* CaBa₈Se₃Te₆ (P31m): rev-vdW-DF2 hole mass (harmonic mean over directions) 0.331 m_e
* Ba2Sn3O8 (C2/m): r²SCAN hole mass (harmonic mean over directions) 2.171 m_e